Calculated properties

At the DFT-r2SCAN level, ScCoC₂ [No. 38] shows a density of states within about 0.4 eV of the Fermi level of 0.402 states/eV per atom, a shear modulus (Hill average) of 104.1 GPa, a Young's modulus (Hill average) of 264.7 GPa, a Poisson's ratio (Hill average) of 0.272, a longitudinal speed of sound in a polycrystal of 8.078 km/s and a transverse speed of sound in a polycrystal of 4.519 km/s.
At the DFT-r2SCAN level, SrYLuH8 [Pmm2] (2 + 2 superlattice) shows a mean distance from Lu to its 8 nearest neighbours of 2.168 Å.
At the DFT-PBEsol level, IrGe [No. 194] shows a density of states within about 0.4 eV of the Fermi level of 0.359 states/eV per atom, a shear modulus (Hill average) of 71.88 GPa, a Young's modulus (Hill average) of 193.6 GPa, an elastic constant C11 of 251.4 GPa, an elastic constant C12 of 185.4 GPa and an elastic constant C13 of 153.6 GPa.
According to PET-OMat-S (machine-learned potential), ordered Si₀.₅Ge₀.₅S₂ [No. 82] ((1,1) superlattice) has a formation energy of -0.49 eV per atom.